[r²SCAN+rVV10] midpoint configuration between AbC AcB and AbC BaC in antiparallel-stacked bilayer PtSe2, strain: -2% biaxial, stacking order: bottom → top, anions: uppercase (remark: not checked against measurements): energy relative to AbC AcB stacking = 21.35 meV per unit cell, interlayer spacing between the facing atomic planes = 3.206 Å
[HSE06-D3(BJ) on r²SCAN+rVV10 geometries] AbC BaC structure of the antiparallel (AP) bilayer with PtSe2 above SnS2, stacking sequence read from the bottom up, capital letters denote anions, lattice-matched by strain (remark: not checked against measurements; sensitive to the layer spacing, which this method didn't relax): energy relative to AbC AcB stacking = 10.07 meV per unit cell
[r²SCAN+rVV10] antiparallel bilayer of PtS2 with its upper layer shifted 5/12 of the cell's long diagonal from AbC CbA stacking, at -2% biaxial strain, sites lettered from the bottom, anions in capitals, AbC AcB is at 1/3 (remark: not checked against measurements): energy relative to AbC AcB stacking = 11.21 meV per unit cell, interlayer spacing between the facing atomic planes = 3.068 Å, electrostatic potential step (vacuum above minus below) = 55.3 mV
[HSE06-D3(BJ) on r²SCAN+rVV10 geometries] antiparallel bilayer of HfSe2 on ZrSe2 midway between AbC AcB and AbC BaC stacking, stacking sequence read from the bottom up, capital letters denote anions, lattice-matched by strain (remark: not checked against measurements; sensitive to the layer spacing, which this method didn't relax): energy relative to AbC AcB stacking = 22.98 meV per unit cell
[r²SCAN+rVV10] antiparallel bilayer of PtS2 on HfS2 with its upper layer shifted 5/12 of the cell's long diagonal from AbC CbA stacking, sites lettered from the bottom, anions in capitals, strained to a common lattice, AbC AcB is at 1/3 (remark: not checked against measurements): energy relative to AbC AcB stacking = 10.04 meV per unit cell, interlayer spacing between the facing atomic planes = 3.079 Å, electrostatic potential step (vacuum above minus below) = -36.7 mV
[LDA] an antiparallel bilayer of SnS2 in AbC CbA stacking, sites lettered from the bottom, anions in capitals (remark: not checked against measurements): energy relative to AbC AcB stacking = 79.05 meV per unit cell, interlayer spacing between the facing atomic planes = 3.665 Å
[rev-vdW-DF2] bilayer HfS2 in the antiparallel AbC CbA configuration, strain: +4% biaxial, stacking order: bottom → top, anions: uppercase (remark: not checked against measurements; sensitive to the choice of valence shells): energy relative to AbC AcB stacking = 62.21 meV per unit cell, interlayer spacing between the facing atomic planes = 3.532 Å
[optB86b-vdW] an antiparallel bilayer of SnSe2 in AbC CbA stacking, at +4% biaxial strain, sites lettered from the bottom, anions in capitals (remark: not checked against measurements; sensitive to the choice of valence shells): energy relative to AbC AcB stacking = 148.02 meV per unit cell, interlayer spacing between the facing atomic planes = 3.826 Å
[r²SCAN+rVV10] antiparallel bilayer of SnS2 on HfS2 with its upper layer shifted 5/6 of the cell's long diagonal from AbC CbA stacking, sites lettered from the bottom, anions in capitals, strained to a common lattice, AbC AcB is at 1/3 (remark: not checked against measurements): energy relative to AbC AcB stacking = 46.41 meV per unit cell, interlayer spacing between the facing atomic planes = 3.424 Å, electrostatic potential step (vacuum above minus below) = 35.8 mV
[r²SCAN+rVV10] antiparallel bilayer of ZrSe2 with its upper layer shifted 1/6 of the cell's long diagonal from AbC CbA stacking, at -4% biaxial strain, sites lettered from the bottom, anions in capitals, AbC AcB is at 1/3 (remark: not checked against measurements): energy relative to AbC AcB stacking = 40.49 meV per unit cell, interlayer spacing between the facing atomic planes = 3.417 Å, electrostatic potential step (vacuum above minus below) = 19.7 mV
[r²SCAN+rVV10] antiparallel bilayer of PtSe2 on HfS2 midway between AbC AcB and AbC BaC stacking, stacking sequence read from the bottom up, capital letters denote anions, lattice-matched by strain (remark: not checked against measurements): energy relative to AbC AcB stacking = 20.76 meV per unit cell, interlayer spacing between the facing atomic planes = 3.226 Å, electrostatic potential step (vacuum above minus below) = -29.1 mV
[HSE06-D3(BJ) on r²SCAN+rVV10 geometries] antiparallel bilayer of PtSe2 on ZrS2 midway between AbC AcB and AbC BaC stacking, stacking sequence read from the bottom up, capital letters denote anions, lattice-matched by strain (remark: not checked against measurements; sensitive to the layer spacing, which this method didn't relax): energy relative to AbC AcB stacking = 32.42 meV per unit cell
[r²SCAN+rVV10] an antiparallel bilayer of SnSe2 on HfSe2 with its upper layer shifted 5/6 of the cell's long diagonal from AbC CbA stacking, sites lettered from the bottom, anions in capitals, strained to a common lattice, AbC AcB is at 1/3 (remark: not checked against measurements): energy relative to AbC AcB stacking = 48.62 meV per unit cell, interlayer spacing between the facing atomic planes = 3.525 Å, electrostatic potential step (vacuum above minus below) = 19.1 mV
[HSE06-D3(BJ) on r²SCAN+rVV10 geometries] an antiparallel bilayer of SnSe2 on ZrSe2 in AbC CbA stacking, sites lettered from the bottom, anions in capitals, strained to a common lattice (remark: not checked against measurements; sensitive to the layer spacing, which this method didn't relax): energy relative to AbC AcB stacking = 131.45 meV per unit cell
[LDA] midpoint configuration between AbC AcB and AbC BaC in antiparallel-stacked bilayer HfSe2, strain: -4% biaxial, stacking order: bottom → top, anions: uppercase (remark: not checked against measurements; rough, as the gap is nearly or fully closed): energy relative to AbC AcB stacking = 11.74 meV per unit cell, interlayer spacing between the facing atomic planes = 3.023 Å
[optB86b-vdW] antiparallel bilayer of PtSe2 on HfSe2 midway between AbC AcB and AbC BaC stacking, stacking sequence read from the bottom up, capital letters denote anions, lattice-matched by strain (remark: not checked against measurements; sensitive to the choice of valence shells): energy relative to AbC AcB stacking = 24.06 meV per unit cell, interlayer spacing between the facing atomic planes = 3.146 Å
[r²SCAN+rVV10] an antiparallel bilayer of HfS2 on ZrS2 with its upper layer shifted 1/6 of the cell's long diagonal from AbC CbA stacking, sites lettered from the bottom, anions in capitals, strained to a common lattice, AbC AcB is at 1/3 (remark: not checked against measurements): energy relative to AbC AcB stacking = 37.81 meV per unit cell, interlayer spacing between the facing atomic planes = 3.354 Å, electrostatic potential step (vacuum above minus below) = 33.2 mV
[rev-vdW-DF2] antiparallel bilayer of SnS2 on ZrS2 in AbC CbA stacking, stacking sequence read from the bottom up, capital letters denote anions, lattice-matched by strain (remark: not checked against measurements; sensitive to the choice of valence shells): energy relative to AbC AcB stacking = 75.54 meV per unit cell, interlayer spacing between the facing atomic planes = 3.539 Å